Simulation summary

GLLB-SC gives HgS4SnTl2 [C2, #5] a mean electron mass of 0.57 electron masses. r²SCAN+D3(BJ)+SOC predicts that ZnHfN2 [I-42d] has a mean electron mass of 0.62 electron masses. DFT-LDA predicts that Ca2PtO4 [Pbam] has a mean electron mass of 1.00 electron masses. r2SCAN meta-GGA predicts that Ag2BeCl4 [I-42m, #121] has a mean electron mass of 0.41 electron masses.